Calculated properties

[r2SCAN+rVV10//rev-vdW-DF2] hydrogen transfer to the surface (SiH3N(CH3)2* → SiH2N(CH3)2* + H*) on Si-terminated TaSi2(10-12) with an initial Si adatom density of 11.8 nm⁻², supercell area of 1.53 nm² (remark: the same calculation in rev-vdW-DF2 missed its lab check on clean surfaces' barriers; the saddle has no imaginary mode on a rigid slab; it binds differently on the clean surface): change in transition-state energy from the clean surface, with both energies relative to the gas = 1.09 eV
[HSE06] 4H-carborundum [P63mc], nearest-neighbor S(C)–V(Si) pair, 4H polytype, charge +1, spin 3/2, on the hexagonal site of Si and the quasi-cubic site of C, about Cs symmetry, nucleus: Si with 4 C at 1.85 to 1.89 Å, 1.85 Å from the atom with the most spin, mean of 2 alike (remark: a state with opposed spins is lower; the ground state is unsure; the isotropic part lacks core polarization): ²⁹Si isotropic hyperfine coupling constant = 11.0 MHz, anisotropic HF interaction constant b for ²⁹Si (defined by A∥ = a + 2b) = 0.18 MHz
[r2SCAN] amorphous phase of In-Ga-Zn-O with 4:1:1 cation stoichiometry, O atom (bonded to 2 In and 1 Ga; 3.16 Å from the defect) at an O vacancy holding one H (charge -1; as H on metal; the missing O was bonded to 3 In and 1 Zn; nearest metals In at 1.9 Å, Zn at 2.2 Å, In at 2.3 Å, In at 2.5 Å and Ga at 3.2 Å) (remark: not checked against measurements; a learned potential made the glass; it may ionize in a larger cell; metals trap two of the electrons, and in HSE06 such forms are almost never as stable as charge +1; without the cell's charged background, about 0.2 eV higher per unit of positive charge; with the core hole its sign may differ): O 1s binding energy shift in the initial-state approximation, relative to the O mean in the pristine film = 0.06 eV, initial-state ΔBE(O 1s) vs. the same atom without the defect = -0.03 eV
[HSE06] N on O's site near the interface of amorphous Al2O3 on amorphous In3GaZn2O8, 6.9 Å into the amorphous In3GaZn2O8 from interface 1, at a site bonded to 1 Ga + 1 In + 2 Zn (remark: one site in one model; a metastable level; the glass itself may hold the carrier; includes a wider rearrangement of the stack; not converged with the cell's size; its depth differs with its charge; this method missed its lab check; includes rebonding): mass-weighted structural difference between the equilibrium geometries in charge states +5 and +4 = 22.8 amu^½ Å
[r2SCAN] cubic boron monophosphide, H(P) defect, off-site H, q = -1, total spin moment 1 μ_B: H–B distance (4th nearest B among the neighbors of H and of its original site) = 2.57 angstrom, longitudinal spring constant between hydrogen and its 4th nearest boron atom among the neighbors of its relaxed and initial positions = 0.4 eV/Å², interatomic distance from H to each of its 2nd to 3rd nearest P among the neighbours of H and of its original site = 2.58 angstrom, k_stretch(H–P) for the 2nd–3rd nearest P neighbouring H or its starting site = 1.2 eV/Å²
[LAK on r2SCAN geometries] amorphous In-Ga-Zn oxide (In:Ga:Zn = 2:1:1), O atom (bonded to 4 In; 2.72 Å from the defect) at interstitial H (charge +1; as a hydroxyl; nearest metals In at 2.5 Å, In at 2.5 Å, Ga at 2.5 Å, Ga at 2.5 Å and In at 2.9 Å) (remark: such values missed their lab check; a learned potential made the glass): ¹⁷O quadrupolar coupling constant C_Q = 1.35 MHz
[HSE06 on r2SCAN geometries] amorphous phase of In-Ga-Zn-O with 1:3:6 cation stoichiometry, O atom (bonded to 1 In, 1 Ga and 1 Zn; 3.52 Å from the defect) at interstitial H (charge -1; as H on metal; nearest metals Zn at 1.7 Å, Ga at 1.9 Å, Ga at 2.8 Å, In at 2.8 Å and Zn at 2.9 Å) (remark: such values missed their lab check; a learned potential made the glass; usually not the lowest form at this charge): ¹⁷O quadrupolar coupling constant C_Q = 4.76 MHz
[r2SCAN+rVV10] TiN/o-Hf0.5Zr0.5O2/TiN stack in short circuit ((001)-oriented Pca2_1 film, Ti-terminated (111) electrodes), 8 cation planes thick, ordered alloy, rock-salt TiN strained to fit the film, abrupt single-domain model, polarization counted from cubic fluorite, with Ru in place of the metal of the electrode's first plane at its top interface (remark: not checked against measurements; such voltages were far off in lab checks, mostly with the wrong sign): internal bias voltage at zero displacement field (top minus bottom electron barrier height) = 1.18 V
[PBEsol ΔSCF on r2SCAN+rVV10 geometries] bare (110)-oriented tantalum surface, C atom (in CH3In; bonded to 3 H and In) of reacted InMe3 (split into CH3In (on Ta) and 2 × CH3 (on Ta)), θ = 0.81 nm⁻² (remark: its lab check passed, but had no case like this; other products may be lower; a charge-transfer final state, so the main line may lie higher): C 1s binding energy (referenced to the Fermi level, calibrated to one measured line) = 283.76 eV
[RPBE//r2SCAN+rVV10] initially bare Rh(111), after adsorbing 16.1 Cl per nm², reaction Cl(g) → Cl(surface), 0.75 nm² cell (remark: r2SCAN+rVV10 missed its lab check; a rebuilt layer, which a real surface needn't reach; r2SCAN+rVV10's magnetism here may be an artefact): avg. reaction energy, zero to current coverage = -2.04 eV
[r2SCAN] In2O3 in the amorphous phase, O atom (bonded to 4 In; 3.30 Å from the defect) at an O vacancy holding one H (charge +1; as H on metal; the missing O was bonded to 4 In; nearest metals In at 2.0 Å, In at 2.4 Å, In at 2.5 Å, In at 2.6 Å and In at 3.4 Å) (remark: such values missed their lab check; a learned potential made the glass): ¹⁷O quadrupolar coupling constant C_Q = -1.45 MHz, EFG asymmetry parameter η = 0.32
[PBEsol on HSE06 geometries] hafnium(IV) oxide (HfO2) [Pca21], Sc(Hf) defect, charge 0, spin 1/2, about C1 symmetry, nucleus: Sc with 7 O at 2.11 to 2.31 Å, part of the defect, 2.16 Å from the atom with the most spin (remark: transition-metal guests' couplings missed their lab check; a lower, rearranged state exists; the electron may be partly the host's own): isotropic component of the ⁴⁵Sc hyperfine interaction = -9.83 MHz, ⁴⁵Sc dipolar hyperfine coupling constant T (A_∥ = a_iso + 2T) = -0.26 MHz
[HSE06] boron nitride (BN) [F-43m], nearest-neighbor Si(B)–V(B) pair, charge 0, spin 1, about Cs symmetry, nucleus: B with 4 N at 1.50 to 1.58 Å, 3.09 Å from the atom with the most spin, mean of 2 alike (remark: in a test radical the isotropic part was over 25% off the all-electron value): a_iso(¹¹B) = -7.45 MHz, A_dip(¹¹B) (A∥ = A_iso + 2A_dip) = 0.99 MHz
[r2SCAN with semicore states] amorphous In-Ga oxide (In:Ga = 1:5), O atom (bonded to 3 Ga at 1.89 to 1.94 Å), defect-free, quenched sample 4 (remark: such values missed their lab check; a learned potential made the glass): ¹⁷O quadrupolar coupling constant C_Q = 4.91 MHz
[rev-vdW-DF2] Bi_6 on Si(111):CH3, one CH3 per outermost Si atom, lowest total energy among the structures sampled, no cluster-surface reaction (remark: the same calculation in r2SCAN+rVV10 missed its lab check): per-atom dissociation energy of the supported cluster into isolated adatoms = 2.15 eV, dissociation energy for loss of one atom as an isolated adatom = 2.66 eV, per-atom atomisation energy of the adsorbed cluster into gas-phase atoms, leaving the clean slab = 2.31 eV, dissociation energy into adsorbed 4-atom and 2-atom clusters = 1.27 eV, dissociation energy into adsorbed 3-atom and 3-atom clusters = 2.69 eV
[HSE06] ordered In0.25Al0.75As [P-43m], Co(Al) defect, chemically ordered alloy (remark: a charge may not be stable; this method missed its lab check): highest stable charge q = 1 e
[PBEsol ΔSCF on r2SCAN+rVV10 geometries] hydroxylated rutile SnO2(110), with 4.7 terminal OH and 4.7 bridging OH per nm², In atom (in C2H6In; bonded to 2 C, and to 2 O of the surface) of the adsorbed product of the step O-H* + InMe3 → O-InMe2* + CH4, coverage 0.78 per nm² (remark: not checked against measurements; the product may have lower forms): In 3d5/2 CLS w.r.t. In bound to 3 C in gaseous Me3In = -0.75 eV
[LAK on r2SCAN geometries] amorphous gallium-zinc oxide (1:5 Ga:Zn), O atom (bonded to 1 Ga and 3 Zn; 3.19 Å from the defect) at interstitial H (charge -1; as a hydroxyl; nearest metals Zn at 2.4 Å, Zn at 2.4 Å, Zn at 2.5 Å, Ga at 2.6 Å and Zn at 2.8 Å) (remark: such values missed their lab check; a learned potential made the glass; metals trap two of the electrons, and in HSE06 such forms are almost never as stable as charge +1; the sign means little, as η is near 1): ¹⁷O quadrupolar coupling constant C_Q = 2.78 MHz
[HISS] near-interfacial (V_O + N) defect in the a-Al2O3/bixbyite In2O3(001) heterostructure, in the amorphous Al2O3, 5.2 Å away from interface 1 (remark: one site in one model; the passivant doesn't stay bonded at the defect; includes a wider rearrangement of the stack; its depth differs with its charge; the same calculation in HSE06 missed its lab check): +5/+4 transition level above the VBM of bixbyite In2O3 = 1.55 eV
[PBEsol on rescaled r2SCAN geometries] Ni2Al3 [P-3m1], freestanding 0.76-nm-thick (10-10)-oriented thin film, thickness 7 atomic layers, two Al-terminated surfaces, T = 300 K, I ∥ [0001] (remark: not checked against measurements): Sharvin conductance per unit width = 3.36 G₀/nm, G_ballistic/A = 0.342 ×10¹⁵ S/m², ballistic conductance per unit area relative to bulk = 0.740, relative conductivity σ/σ_bulk (constant-τ approximation, same τ for both) = 0.602
[r2SCAN with a full core hole] amorphous In-Zn oxide (In:Zn = 1:1), O atom (neighbours Zn at 1.93 Å (which has 4 O), Zn at 1.95 Å (4 O), Zn at 1.98 Å (4 O), In at 2.29 Å (6 O)), defect-free, quenched sample 5, 1 eV broadening, energy scale calibrated to ZnO's measured peak (remark: not checked against measurements; a learned potential made the glass): cross section at the 1st of 4 maxima in the O K-edge NEXAFS spectrum = 0.87 Mb, O K-edge absorption cross section at the 2nd of 4 peaks = 1.03 Mb, O K-edge XANES intensity at the top of peak 3 of 4 (as a cross section) = 0.60 Mb, oxygen K-edge X-ray absorption cross section at peak 4 of 4 = 0.43 Mb
[transition-state theory on r2SCAN+rVV10] LaAlO3 glass, reaction La-O + H2 → La-H + H-O of one molecule with one La-O bond, attack at La 6-fold coordinated by O, leaving O 3-fold coordinated by La at 118° and 127° to the reacting bond, one 2.22 Å bond chosen for low product energy (remark: not checked against measurements; a learned potential made the glass; may be several orders of magnitude too high; the search is unsure in glasses with a metal; the attacked bond doesn't fully break; no tunnelling or back reaction): log10 rate coefficient (s⁻¹, molecule already at the bond, 25 °C) = 5.6, common logarithm of the rate per bond in s⁻¹ at sorption equilibrium with 1 bar of gas at 25 °C = -3.1
[r2SCAN with HSE06 band edges] rhombohedral BaTiO3 [R3m], Sc on Ti's site, in the growth that favours it most, with chemical potentials relative to the elements of -8.01 eV for Sc and -8.56 eV for Ti (remark: not checked against measurements): ΔE_f(q = +1) with the Fermi energy at the VBM = 0.79 eV, ΔE_f(q = -1) with the Fermi energy at the VBM = 1.69 eV, formation energy with the Fermi level at midgap = -0.29 eV
[a mean-field microkinetic model on RPBE//rev-vdW-DF2 (worse than guessing on published processes)] three-step thermal ALD process for TiSi2 with a TiF4 dose, a SiH4 dose and a H2 dose, in that order, on Si/Ti-terminated C54-TiSi2(131) (cell axes a < b < c), doses: 10 Pa for 2 s then 100 Pa for 10 s then 100 Pa for 10 s, with 5 s purges (remark: this model missed its lab check; some by-products' volatility is assumed; saturation is unsure, as dense layers rebuild the surface): lower limit of the ALD temperature window (scanned from 50 to 400 °C) = 350 °C, top of the ALD temperature window over a 50 to 400 °C sweep = 400 °C